Formula, Symmetry, System, Functional, Calculated band gap [eV], experiment
tin telluride (SnTe), "P4_2/mmc, tetragonal", -, hybrid DFT (HSE06), 0.0, "SnTe (NaCl type, Fm-3m): band gap = 0.3 eV"
TiSi5Mo2Ru4, "I4/mmm, tetragonal", -, hybrid DFT (HSE06), 0.0, -
AgCuAl2Te4, I-4, -, HISS+SOC, 2.2, -
ScAgHfS4, Imma, -, HSEsol, 1.5, -
MgVAsO2F8, Cm, -, GW (G0W0 from r2SCAN), 6.4, -
Zr-Ir-Co-Al compound ZrIrCoAl, "F-43m, cubic", +1.2% (001) biaxial strain, hybrid DFT (HSE06), 0.0, -
barium copper tin germanide (BaCuSnGe2), "I4mm, tetragonal", -, BEEF-vdW, 0.0, -
ordered In0.75Ga0.25P0.25Sb0.75, "R3m, rhombohedral", at 1.5 gigapascals, DFT-PBEsol, 0.0, -
La2SeF2Cl2, "R-3m, rhombohedral", uniaxial strain ∥ [1-100]: -1.2%, r2SCAN+D3(BJ), 3.0, -
zirconium sulfide (ZrS2), "Fd-3m, cubic", -, hybrid DFT (HSE06), 1.2, "ZrS2 (1T, P-3m1): band gap = 1.68 eV"
Pt-Pd compound Pt3Pd5, "R-3m, rhombohedral", at the lattice parameters of Pt3Ag5, HISS, 0.0, -
barium cadmium selenide (BaCdSe2), "P6_3/mmc, hexagonal", -, HSE12+SOC, 2.2, -
W2TaAl3, Cmmm, -, HISS, 0.0, -
pyrite PtN2, -, +0.8% (001) biaxial strain, hybrid DFT (HSE06), 2.2, -
Y2O2Se, "P-3m1, trigonal", +2.4% (0001) biaxial strain, DD-RSH-CAM, 3.9, -
BaSr2MgSi2O8, "P-3m1, trigonal", -, DFT (r2SCAN), 5.8, -